Relaxed structures from a DFT study of a Si dangling bond (backed by three O) near the interface of SiO2 on Si0.75Ge0.25(001) strained to Si

They can include metastable forms and reference structures, such as a clean host or a free molecule. Learned potentials proposed many of the starting structures, and made any amorphous part.

A reaction's end (Ge20H6O69Si113, charge +1, net moment 1 μB), relaxed in r2SCAN:
208
Lattice="10.8886 0 0 0 10.8886 0 0.5327 0.1803 30.2467" pbc="T T T"
O 2.807 8.212 0.149
O 0.029 0.386 0.156
O 8.32 2.729 0.289
Si 4.383 4.124 0.625
Si 1.65 7.118 0.58
Si 3.925 9.336 0.616
Si 9.119 9.108 0.737
Si 1.21 1.354 0.765
Si 7.244 1.569 0.754
Si 9.428 3.825 0.826
Si 7.42 7.397 0.751
Si 2.785 0.054 1.947
Si 2.817 5.449 1.854
Si 5.66 2.77 2.042
Si 8.291 5.552 1.967
Si 0.078 8.214 1.959
Si 5.568 8.238 1.954
Si 8.295 10.863 2.1
Si 0.064 2.737 2.221
Si 4.183 1.416 3.305
Si 4.202 6.805 3.259
Si 1.452 9.566 3.33
Si 1.514 4.154 3.361
Si 6.978 4.16 3.379
Si 9.68 6.828 3.371
Si 6.845 9.583 3.41
Si 9.626 1.321 3.489
Si 2.87 2.783 4.719
Ge 5.529 5.466 4.744
Si 2.86 8.195 4.66
Si 8.285 8.212 4.717
Ge 5.488 0.052 4.785
Si 8.304 2.777 4.773
Ge 0.126 5.465 4.787
Ge 0.117 10.848 4.833
Ge 1.513 1.412 6.145
Ge 1.53 6.87 6.144
Ge 6.94 6.854 6.142
Si 4.149 9.522 6.136
Ge 6.922 1.43 6.165
Si 4.191 4.098 6.153
Si 9.655 4.08 6.173
Si 9.606 9.504 6.183
Si 8.299 5.446 7.529
Si 2.864 5.464 7.547
Si 5.536 8.209 7.531
Si 10.998 8.186 7.546
Si 2.84 10.891 7.539
Si 8.283 10.905 7.548
Si 11.007 2.741 7.561
Si 5.547 2.778 7.557
Si 4.184 1.397 8.869
Si 9.633 1.384 8.915
Si 1.512 4.08 8.891
Si 6.949 4.098 8.903
Si 4.202 6.843 8.91
Si 9.649 6.807 8.88
Si 1.477 9.535 8.896
Si 6.913 9.546 8.891
Si 8.291 8.173 10.228
Si 2.88 2.75 10.281
Si 8.296 2.756 10.303
Ge 11.003 5.415 10.277
Ge 5.571 5.453 10.302
Si 2.847 8.21 10.287
Ge 5.522 10.921 10.274
Ge 10.991 10.877 10.308
Si 9.596 9.48 11.65
Ge 1.534 1.379 11.685
Ge 6.888 1.422 11.705
Si 4.22 4.076 11.698
Si 9.658 4.071 11.706
Ge 1.515 6.795 11.677
Ge 6.978 6.839 11.703
Si 4.167 9.575 11.685
Si 10.937 8.105 13.016
Si 5.557 8.243 13.009
Si 8.22 10.827 12.994
Si 11.038 2.722 13.061
Si 2.911 5.435 13.082
Si 8.337 5.435 13.106
Si 2.859 10.909 13.144
Si 5.537 2.786 13.172
Si 9.603 1.289 14.254
Si 1.426 9.428 14.317
Si 1.557 4.054 14.417
Si 4.272 6.888 14.377
Si 6.884 9.529 14.438
Si 6.982 4.133 14.509
Si 9.652 6.798 14.506
Si 4.187 1.419 14.566
Si 10.901 10.749 15.587
Si 8.381 2.651 15.715
Si 2.814 8.162 15.709
Ge 11.093 5.405 15.829
Ge 5.775 5.738 15.844
Si 8.28 8.219 15.812
Ge 5.583 10.919 15.915
Si 3.027 2.967 15.958
O 1.08 0.907 16.259
Si 10.085 3.61 17.001
Si 4.214 4.599 17.086
Si 1.822 6.573 17.123
Si 3.966 9.613 17.107
Si 9.43 9.755 17.11
Si 7.304 1.16 17.163
Si 0.816 1.986 17.445
O 2.322 2.61 17.454
Ge 6.953 7.164 17.496
O 3.034 5.604 17.646
O 8.376 10.903 17.65
H 3.033 10.536 17.811
O 5.028 3.975 18.344
H 9.658 3.975 18.361
O 1.11 7.218 18.43
O 9.998 8.961 18.426
O 6.806 2.005 18.463
Si 5.361 8.547 18.604
O 11.202 1.139 18.728
Si 6.326 3.408 19.114
O 7.557 4.471 19.139
O 9.598 6.406 19.173
Si 10.637 7.661 19.171
Si 8.021 6.019 19.389
O 6 9.814 19.447
O 4.765 7.51 19.732
Si 10.941 1.179 20.325
O 5.85 3.134 20.613
O 9.355 1.122 20.701
O 11.049 8.102 20.664
O 0.699 2.558 20.825
Si 5.687 10.373 20.945
O 4.717 0.768 20.961
O 7.764 6.32 20.974
O 0.737 10.734 20.952
O 3.278 2.885 21.271
Si 4.566 7.649 21.343
Si 4.756 2.306 21.462
O 1.643 4.913 21.522
Si 10.977 9.404 21.622
O 7.081 10.83 21.595
Si 1.789 3.299 21.749
O 3.046 7.233 21.687
O 4.936 9.178 21.75
Si 8.634 0.22 21.854
O 9.406 9.689 21.912
O 5.519 6.652 22.169
Si 7.019 6.12 22.411
Si 2.351 6.005 22.479
O 6.99 4.569 22.893
O 5.292 2.455 22.982
O 0.862 9.104 22.998
O 8.782 0.975 23.267
O 1.448 2.83 23.255
O 3.485 5.179 23.296
O 1.32 6.581 23.567
O 7.677 7.015 23.593
Si 6.234 3.47 23.827
H 1.916 3.215 24.002
Si 0.701 7.96 24.129
O 10.048 7.678 24.41
Si 8.133 1.219 24.717
O 7.278 2.587 24.68
Si 3.918 5.06 24.839
O 5.302 4.246 24.897
Si 8.596 7.259 24.903
O 7.2 10.834 25.125
O 2.701 4.215 25.524
O 4.143 6.513 25.487
O 1.437 8.417 25.48
O 8.65 5.871 25.749
O 9.349 1.422 25.767
O 5.573 8.742 25.848
O 8.095 8.457 25.881
Si 2.529 9.469 26.129
Si 6.944 9.572 26.113
O 0.756 2.642 26.476
Si 4.647 7.608 26.569
Si 2.026 3.574 26.843
Si 10.104 2.287 26.89
O 9.34 3.685 27.133
O 3.36 8.404 27.121
Si 8.961 5.254 27.204
H 1.683 0.321 27.603
O 3.13 2.63 27.552
O 6.915 10.19 27.624
O 5.333 4.144 27.67
O 5.46 6.819 27.733
O 1.632 4.787 27.827
O 10.199 6.082 27.878
O 5.369 1.459 27.998
O 1.179 10.482 27.999
O 7.643 5.375 28.127
O 10.133 1.371 28.237
Si 4.569 2.834 28.252
Si 6.052 5.444 28.34
Si 6.166 0.237 28.705
Si 0.573 5.567 28.757
Si 10.852 11.005 28.967
O 9.893 9.77 29.4
O 1.376 6.756 29.503
O 5.125 10.202 29.541
H 7.657 7.35 29.567
O 7.242 0.935 29.693
O 4.356 3.151 29.837
O 10.868 4.507 29.822
H 2.273 2.286 29.867
O 5.753 5.38 29.945

A reaction's end (Ge20H6O69Si113, charge +1, net moment 1 μB), relaxed in r2SCAN:
208
Lattice="10.8886 0 0 0 10.8886 0 0.5327 0.1803 30.2467" pbc="T T T"
O 0.262 0.179 -0.001
O 2.814 8.189 0.182
O 8.344 2.679 0.265
Si 4.394 4.105 0.638
Si 1.657 7.085 0.595
Si 3.94 9.309 0.639
Si 1.252 1.264 0.72
Si 9.116 9.078 0.748
Si 7.257 1.539 0.757
Si 9.456 3.76 0.83
Si 7.435 7.35 0.76
Si 2.819 5.413 1.867
Si 2.815 0.027 1.973
Si 5.678 2.748 2.047
Si 8.318 5.503 1.964
Si 0.083 8.188 1.965
Si 5.581 8.191 1.957
Si 8.295 10.831 2.111
Si 0.07 2.624 2.197
Si 4.208 1.391 3.318
Si 1.509 4.08 3.336
Si 4.204 6.771 3.266
Si 1.462 9.537 3.335
Si 6.996 4.13 3.385
Si 9.694 6.791 3.37
Si 6.85 9.542 3.415
Si 9.623 1.274 3.508
Si 2.878 2.751 4.72
Ge 5.539 5.437 4.747
Si 2.866 8.164 4.666
Si 8.295 8.174 4.718
Si 8.311 2.745 4.783
Ge 0.136 5.411 4.773
Ge 0.125 10.81 4.845
Ge 5.501 10.904 4.794
Ge 1.517 1.385 6.148
Ge 1.531 6.829 6.135
Ge 6.943 6.828 6.147
Si 4.151 9.495 6.141
Ge 6.928 1.399 6.172
Si 4.195 4.071 6.153
Si 9.66 4.052 6.177
Si 9.609 9.47 6.187
Si 2.869 5.438 7.547
Si 8.303 5.421 7.531
Si 11.003 8.15 7.542
Si 5.54 8.185 7.535
Si 2.843 10.866 7.543
Si 11.012 2.717 7.564
Si 5.55 2.751 7.557
Si 8.289 10.878 7.552
Si 4.183 1.377 8.871
Si 9.634 1.363 8.916
Si 1.513 4.061 8.893
Si 6.948 4.077 8.902
Si 4.201 6.822 8.911
Si 9.649 6.786 8.882
Si 1.474 9.51 8.891
Si 6.913 9.527 8.894
Si 8.292 8.155 10.229
Si 2.88 2.733 10.281
Si 8.296 2.738 10.302
Ge 5.571 5.433 10.301
Ge 11.004 5.399 10.277
Si 2.846 8.193 10.284
Ge 5.523 10.906 10.277
Ge 10.991 10.856 10.305
Si 9.591 9.469 11.649
Ge 1.53 1.365 11.682
Ge 6.884 1.413 11.708
Si 4.216 4.062 11.698
Si 9.653 4.06 11.703
Ge 1.511 6.786 11.678
Ge 6.973 6.826 11.701
Si 4.16 9.562 11.681
Si 10.934 8.101 13.014
Si 5.549 8.232 13.002
Si 8.216 10.819 12.994
Si 11.036 2.715 13.052
Si 2.909 5.428 13.077
Si 8.332 5.425 13.102
Si 2.856 10.899 13.141
Si 5.531 2.778 13.176
Si 9.598 1.291 14.246
Si 1.421 9.427 14.318
Si 1.551 4.051 14.407
Si 4.266 6.883 14.377
Si 6.865 9.527 14.431
Si 6.971 4.136 14.51
Si 9.642 6.798 14.497
Si 4.178 1.409 14.569
Si 10.894 10.755 15.578
Si 8.367 2.648 15.704
Si 2.808 8.157 15.708
Ge 11.087 5.41 15.811
Si 8.258 8.215 15.795
Si 3.021 2.97 15.949
Ge 5.769 5.748 15.854
Ge 5.566 10.906 15.924
O 1.066 0.893 16.291
Si 10.069 3.624 16.973
Si 4.21 4.595 17.085
Si 1.819 6.564 17.113
Si 3.946 9.6 17.126
Si 9.408 9.757 17.071
Si 7.292 1.158 17.156
Si 0.797 2.014 17.433
O 2.308 2.625 17.444
Ge 6.933 7.198 17.509
O 3.03 5.599 17.647
O 8.364 10.899 17.643
H 3.005 10.533 17.805
O 5.017 3.965 18.347
H 9.65 3.985 18.338
O 1.109 7.207 18.424
O 9.995 8.953 18.371
O 6.805 2.007 18.458
O 11.157 1.234 18.746
Si 5.355 8.587 18.654
Si 6.329 3.412 19.106
O 7.553 4.482 19.112
O 9.589 6.403 19.149
Si 10.623 7.66 19.127
Si 8.009 6.03 19.37
O 5.922 9.916 19.46
O 4.856 7.552 19.836
Si 10.898 1.305 20.338
O 5.878 3.147 20.616
O 11.008 8.147 20.615
O 9.315 1.31 20.734
O 0.703 2.663 20.836
Si 5.609 10.506 20.945
O 0.633 10.815 20.94
O 4.583 0.862 20.989
O 7.757 6.326 20.957
O 3.28 3.081 21.202
Si 4.643 7.738 21.442
O 6.981 0.192 21.548
Si 4.712 2.412 21.455
Si 10.812 9.472 21.512
O 1.613 5.042 21.604
Si 1.795 3.419 21.749
O 9.223 9.756 21.667
Si 8.551 0.338 21.799
O 3.114 7.325 21.768
O 4.947 9.294 21.802
O 5.634 6.816 22.322
Si 7.111 6.165 22.443
Si 2.359 6.124 22.546
O 7.008 4.611 22.907
O 0.562 9.19 22.95
O 5.196 2.591 22.99
O 1.524 2.872 23.242
O 8.76 0.912 23.287
O 3.481 5.295 23.365
O 1.316 6.747 23.609
O 7.969 6.982 23.56
Si 6.212 3.535 23.836
H 1.976 3.261 23.999
Si 0.681 8.124 24.142
O 7.214 2.559 24.644
Si 8.079 1.191 24.722
H 2.084 9.662 24.701
O 10.177 7.771 24.831
O 5.347 4.384 24.915
Si 3.916 5.123 24.904
Si 8.67 7.228 25.005
O 7.151 10.8 25.138
O 1.678 8.93 25.184
O 2.743 4.175 25.519
O 3.994 6.555 25.632
O 9.295 1.416 25.764
O 8.707 5.803 25.79
O 7.931 8.367 25.891
O 5.409 8.808 25.95
Si 6.848 9.55 26.138
O 0.754 2.66 26.37
Si 4.528 7.651 26.701
Si 2.024 3.549 26.824
Si 10.158 2.203 26.871
Si 2.606 9.887 27.146
O 9.376 3.585 27.238
Si 8.971 5.159 27.254
O 3.267 8.368 27.419
O 3.104 2.624 27.581
O 6.897 10.179 27.641
O 5.274 4.157 27.674
O 1.61 4.776 27.784
O 5.456 6.831 27.766
O 5.378 1.47 28.011
O 10.168 6.02 27.959
O 1.171 9.891 27.993
O 10.371 1.151 28.096
O 7.614 5.303 28.113
Si 4.546 2.828 28.264
Si 6.029 5.436 28.345
Si 6.149 0.232 28.718
Si 0.585 5.517 28.78
Si 10.999 10.748 28.861
O 9.85 9.733 29.42
O 1.395 6.706 29.521
H 7.678 7.308 29.573
O 5.101 10.198 29.552
O 7.236 0.906 29.708
H 2.306 2.307 29.905
O 4.366 3.132 29.854
O 10.939 4.435 29.853
O 5.755 5.364 29.956

A reaction's end (Ge20H6O69Si113, charge +1, net moment 1 μB), relaxed in r2SCAN:
208
Lattice="10.8886 0 0 0 10.8886 0 0.5327 0.1803 30.2467" pbc="T T T"
O 8.336 2.709 0.25
O 2.818 8.2 0.154
Si 4.408 4.116 0.618
Si 1.659 7.103 0.579
Si 3.942 9.322 0.614
Si 1.283 1.276 0.692
Si 7.255 1.565 0.747
Si 7.454 7.374 0.744
Si 9.144 9.104 0.727
Si 9.453 3.781 0.823
Si 2.82 5.417 1.841
Si 5.587 8.203 1.934
Si 2.831 0.043 1.962
Si 5.685 2.77 2.045
Si 8.324 5.525 1.96
Si 0.097 8.207 1.959
Si 8.298 10.849 2.089
Si 0.061 2.611 2.169
Si 4.208 6.779 3.245
Si 4.219 1.405 3.312
Si 1.508 4.075 3.308
Si 1.474 9.556 3.327
Si 7.003 4.151 3.383
Si 9.704 6.808 3.365
Si 6.857 9.551 3.396
Si 9.62 1.283 3.502
Si 2.881 2.761 4.709
Ge 5.539 5.452 4.74
Si 2.875 8.174 4.654
Si 8.302 8.188 4.71
Si 8.315 2.759 4.778
Ge 0.146 5.414 4.755
Ge 0.129 10.822 4.836
Ge 5.513 10.914 4.784
Ge 1.523 1.396 6.142
Si 4.198 4.082 6.145
Ge 1.54 6.834 6.123
Ge 6.949 6.84 6.139
Si 4.161 9.504 6.131
Ge 6.935 1.409 6.168
Si 9.669 4.062 6.17
Si 9.616 9.48 6.183
Si 2.875 5.447 7.544
Si 8.31 5.431 7.525
Si 5.547 8.196 7.531
Si 11.011 8.155 7.535
Si 2.85 10.874 7.535
Si 8.297 10.888 7.55
Si 11.019 2.727 7.561
Si 5.553 2.761 7.552
Si 4.189 1.384 8.868
Si 9.642 1.372 8.915
Si 1.52 4.07 8.892
Si 6.955 4.085 8.898
Si 4.209 6.832 8.908
Si 9.656 6.793 8.88
Si 1.484 9.516 8.887
Si 6.92 9.536 8.893
Si 8.299 8.163 10.229
Si 2.887 2.74 10.281
Si 8.303 2.747 10.303
Ge 5.579 5.442 10.3
Ge 11.01 5.406 10.28
Si 2.854 8.2 10.286
Ge 5.529 10.913 10.278
Ge 11.001 10.862 10.304
Si 9.6 9.474 11.65
Ge 1.537 1.372 11.685
Ge 6.893 1.419 11.709
Si 4.224 4.07 11.698
Si 9.661 4.066 11.709
Ge 1.518 6.792 11.681
Ge 6.981 6.833 11.704
Si 4.17 9.569 11.687
Si 10.939 8.105 13.02
Si 5.56 8.238 13.012
Si 8.226 10.824 12.996
Si 11.043 2.719 13.062
Si 2.916 5.432 13.083
Si 8.34 5.432 13.11
Si 2.863 10.906 13.147
Si 5.54 2.786 13.176
Si 9.607 1.29 14.258
Si 1.424 9.432 14.324
Si 1.559 4.057 14.42
Si 4.272 6.887 14.384
Si 6.884 9.53 14.44
Si 6.981 4.138 14.517
Si 9.651 6.802 14.511
Si 4.187 1.421 14.57
Si 10.9 10.754 15.597
Si 8.38 2.653 15.716
Si 2.809 8.161 15.713
Ge 11.095 5.412 15.833
Si 8.276 8.222 15.819
Ge 5.775 5.746 15.859
Ge 5.583 10.92 15.918
Si 3.03 2.975 15.962
O 1.073 0.905 16.289
Si 10.081 3.62 16.998
Si 4.213 4.605 17.1
Si 1.819 6.579 17.139
Si 3.959 9.617 17.105
Si 9.425 9.759 17.113
Si 7.302 1.165 17.168
Si 0.813 2.004 17.456
O 2.321 2.623 17.457
Ge 6.944 7.185 17.515
O 3.032 5.609 17.659
O 8.372 10.907 17.658
H 3.023 10.546 17.798
O 5.024 3.982 18.363
H 9.648 3.991 18.356
O 1.11 7.224 18.45
O 10 8.972 18.43
O 6.806 2.016 18.464
Si 5.342 8.574 18.626
O 11.201 1.192 18.761
Si 6.326 3.414 19.127
O 7.554 4.482 19.152
O 9.597 6.424 19.194
Si 10.638 7.68 19.188
Si 8.018 6.032 19.394
O 5.936 9.87 19.459
O 4.758 7.54 19.764
Si 10.927 1.242 20.354
O 5.855 3.125 20.626
O 9.337 1.189 20.718
O 11.045 8.146 20.678
O 0.682 2.62 20.865
O 4.65 0.807 21.02
O 7.75 6.34 20.975
Si 5.642 10.425 20.962
O 0.709 10.787 20.979
O 3.264 2.994 21.237
Si 4.563 7.681 21.375
Si 4.716 2.361 21.477
O 1.588 4.985 21.619
Si 10.94 9.453 21.629
O 7.043 10.908 21.576
O 3.037 7.285 21.723
Si 8.599 0.27 21.846
Si 1.781 3.365 21.777
O 4.937 9.21 21.781
O 9.359 9.729 21.877
O 5.52 6.68 22.196
Si 7.016 6.121 22.413
Si 2.328 6.085 22.547
O 6.995 4.562 22.871
O 5.207 2.543 23.011
O 0.793 9.176 23.027
O 8.741 0.993 23.276
O 1.507 2.835 23.276
O 3.473 5.257 23.338
O 7.701 6.982 23.602
O 1.339 6.697 23.662
Si 6.208 3.516 23.839
H 1.964 3.236 24.023
Si 0.665 8.065 24.19
O 10.018 7.751 24.489
Si 8.089 1.221 24.728
O 7.207 2.577 24.694
O 5.345 4.388 24.899
Si 3.919 5.133 24.875
Si 8.58 7.227 24.936
O 7.188 10.809 25.136
O 2.751 4.211 25.535
O 1.356 8.606 25.53
O 4.03 6.587 25.56
O 8.717 5.819 25.745
O 9.315 1.437 25.762
O 7.956 8.372 25.909
O 5.437 8.839 25.939
Si 6.883 9.565 26.138
H 2.816 10.608 26.068
O 0.754 2.7 26.381
Si 4.54 7.677 26.645
Si 2.144 9.447 26.66
Si 2.031 3.578 26.832
Si 10.154 2.246 26.87
O 9.357 3.62 27.223
Si 8.964 5.198 27.217
O 3.256 8.424 27.295
O 3.108 2.629 27.574
O 6.925 10.194 27.641
O 5.281 4.168 27.651
O 1.627 4.798 27.805
O 5.4 6.851 27.757
O 1.099 9.973 27.785
O 10.174 6.045 27.924
O 5.37 1.463 27.966
O 10.356 1.211 28.112
O 7.601 5.37 28.064
Si 4.561 2.834 28.24
Si 6.017 5.462 28.319
Si 6.155 0.247 28.703
Si 0.578 5.548 28.769
Si 11.021 10.781 28.793
O 9.908 9.757 29.401
O 1.38 6.752 29.499
O 5.106 10.212 29.531
H 7.701 7.322 29.557
O 7.224 0.945 29.693
O 4.413 3.126 29.834
O 10.925 4.477 29.848
H 2.337 2.398 29.946
O 5.76 5.381 29.931
O 0.945 0.338 30.12

A reaction's end (Ge20H6O69Si113, charge +1, net moment 1 μB), relaxed in r2SCAN:
208
Lattice="10.8886 0 0 0 10.8886 0 0.5327 0.1803 30.2467" pbc="T T T"
O 2.817 8.195 0.086
O 8.312 2.713 0.251
Si 4.41 4.117 0.618
Si 1.655 7.098 0.592
Si 3.939 9.32 0.626
Si 1.267 1.265 0.657
Si 9.125 9.123 0.738
Si 7.247 1.561 0.76
Si 9.432 3.789 0.81
Si 7.445 7.384 0.752
Si 2.824 5.421 1.847
Si 5.577 8.202 1.947
Si 2.81 0.043 1.951
Si 8.311 5.529 1.96
Si 0.089 8.217 1.953
Si 0.05 2.61 2.141
Si 5.675 2.769 2.051
Si 8.29 10.857 2.113
Si 4.205 1.403 3.308
Si 1.495 4.072 3.296
Si 4.2 6.782 3.259
Si 1.465 9.559 3.329
Si 6.992 4.154 3.385
Si 9.696 6.812 3.359
Si 6.843 9.558 3.407
Si 9.62 1.297 3.504
Si 2.868 2.763 4.702
Ge 0.137 5.415 4.748
Ge 5.533 5.453 4.746
Si 2.864 8.179 4.658
Si 8.293 8.191 4.709
Ge 5.497 0.03 4.788
Si 8.308 2.766 4.779
Ge 0.122 10.83 4.836
Ge 1.515 1.401 6.143
Si 4.185 4.082 6.143
Ge 1.528 6.835 6.121
Ge 6.942 6.845 6.141
Si 4.149 9.508 6.136
Ge 6.925 1.415 6.166
Si 9.661 4.069 6.17
Si 9.607 9.486 6.18
Si 8.302 5.436 7.527
Si 2.865 5.45 7.542
Si 5.538 8.2 7.532
Si 11 8.159 7.533
Si 2.84 10.879 7.538
Si 8.287 10.892 7.547
Si 11.01 2.732 7.56
Si 5.543 2.764 7.551
Si 4.181 1.389 8.869
Si 9.632 1.376 8.913
Si 1.51 4.074 8.892
Si 6.945 4.09 8.897
Si 4.199 6.835 8.906
Si 9.647 6.799 8.881
Si 1.473 9.519 8.886
Si 6.911 9.541 8.893
Si 8.289 8.168 10.229
Si 2.877 2.745 10.281
Si 8.293 2.751 10.301
Ge 5.569 5.446 10.299
Ge 11.001 5.411 10.28
Si 2.844 8.204 10.284
Ge 5.52 10.917 10.278
Ge 10.99 10.867 10.303
Si 9.59 9.48 11.65
Ge 1.527 1.376 11.684
Ge 6.883 1.424 11.708
Si 4.215 4.075 11.698
Si 9.65 4.07 11.707
Ge 1.509 6.797 11.68
Ge 6.971 6.838 11.703
Si 4.16 9.573 11.685
Si 10.93 8.11 13.02
Si 5.55 8.243 13.011
Si 8.216 10.83 12.997
Si 11.032 2.724 13.062
Si 2.906 5.437 13.082
Si 8.33 5.437 13.11
Si 2.853 10.91 13.146
Si 5.532 2.791 13.176
Si 9.596 1.296 14.259
Si 1.415 9.437 14.323
Si 1.549 4.062 14.418
Si 4.262 6.891 14.382
Si 6.874 9.536 14.439
Si 6.971 4.143 14.517
Si 9.642 6.806 14.51
Si 4.178 1.426 14.568
Si 10.891 10.76 15.598
Si 8.37 2.658 15.718
Si 2.801 8.166 15.711
Ge 11.085 5.416 15.831
Si 8.267 8.227 15.817
Ge 5.766 5.753 15.858
Ge 5.573 10.926 15.918
Si 3.02 2.98 15.96
O 1.065 0.911 16.288
Si 10.072 3.624 16.999
Si 4.204 4.609 17.097
Si 1.81 6.584 17.135
Si 3.949 9.622 17.104
Si 9.415 9.764 17.112
Si 7.292 1.17 17.17
Si 0.805 2.008 17.457
O 2.313 2.628 17.454
Ge 6.935 7.192 17.513
O 3.022 5.613 17.655
O 8.362 10.912 17.657
H 3.012 10.551 17.795
O 5.014 3.984 18.358
H 9.642 3.995 18.357
O 1.101 7.23 18.444
O 9.99 8.975 18.426
O 6.796 2.02 18.467
Si 5.335 8.583 18.625
O 11.193 1.198 18.762
Si 6.316 3.42 19.127
O 7.545 4.488 19.142
O 9.589 6.426 19.184
Si 10.629 7.683 19.184
Si 8.011 6.036 19.39
O 5.929 9.88 19.454
O 4.756 7.546 19.761
Si 10.924 1.245 20.358
O 5.846 3.142 20.627
O 9.334 1.195 20.723
O 11.036 8.146 20.673
O 0.683 2.622 20.865
O 4.651 0.82 21.016
O 7.746 6.343 20.97
Si 5.636 10.435 20.96
O 0.703 10.786 20.975
O 3.261 3 21.261
Si 4.558 7.689 21.373
Si 4.717 2.37 21.486
O 1.581 4.989 21.635
Si 10.934 9.451 21.628
O 7.04 10.911 21.572
O 3.034 7.282 21.716
Si 8.595 0.271 21.847
Si 1.774 3.368 21.79
O 4.926 9.221 21.773
O 9.353 9.73 21.873
O 5.521 6.696 22.194
Si 7.016 6.136 22.412
Si 2.332 6.09 22.556
O 6.991 4.581 22.879
O 5.226 2.543 23.014
O 0.79 9.172 23.019
O 8.736 0.988 23.28
O 1.483 2.835 23.284
O 3.486 5.259 23.335
O 7.706 7.005 23.591
O 1.369 6.709 23.685
Si 6.216 3.524 23.846
H 1.952 3.213 24.034
Si 0.687 8.079 24.208
O 10.038 7.731 24.486
Si 8.095 1.232 24.733
O 7.23 2.6 24.696
O 5.341 4.379 24.91
Si 3.918 5.131 24.875
Si 8.587 7.251 24.926
O 7.168 10.841 25.15
O 2.741 4.223 25.535
O 1.374 8.652 25.534
O 4.048 6.585 25.563
O 9.331 1.431 25.759
O 8.668 5.853 25.759
O 7.975 8.414 25.882
O 5.446 8.83 25.943
Si 6.884 9.58 26.133
O 0.777 2.672 26.404
Si 1.993 9.949 26.373
Si 4.623 7.624 26.652
Si 2.05 3.564 26.836
Si 10.157 2.257 26.867
O 9.384 3.65 27.164
Si 8.998 5.22 27.206
O 3.343 8.285 27.435
O 3.154 2.636 27.556
O 6.934 10.18 27.649
O 5.37 4.13 27.665
O 5.542 6.804 27.715
O 0.924 10.029 27.667
O 1.655 4.768 27.835
O 10.228 6.067 27.871
O 5.387 1.444 27.989
O 7.69 5.335 28.146
O 10.28 1.283 28.166
Si 4.594 2.824 28.242
Si 6.101 5.42 28.337
H 3.376 8.366 28.402
Si 6.163 0.224 28.714
Si 0.594 5.55 28.755
Si 10.951 10.814 28.768
O 9.848 9.802 29.422
O 1.399 6.743 29.503
O 5.106 10.176 29.526
H 7.688 7.348 29.565
O 7.216 0.909 29.728
O 4.412 3.134 29.832
O 10.885 4.504 29.831
H 2.336 2.392 29.924
O 5.776 5.379 29.94
O 0.949 0.322 30.074
